First-principles data

ordered CaIn1.5Ga0.5Te4 (#6) ((010) in-plane biaxial strain of +3.6%) was studied in optPBE-vdW, where its volume equals 36.6 Å³ per atom.
Ni3Zn2Al (#65) was studied in PBEsol, where its volume equals 11.6 Å³ per atom.
Within r2SCAN, MnZn2CoSe4 (#111) (ε_[001] = +0.75%, uniaxial) is found to have a volume of 23.3 Å³ per atom.
CaMnF6 (#148) (ε_[0001] = -3%, uniaxial) was studied in r2SCAN, where its volume equals 14.0 Å³ per atom.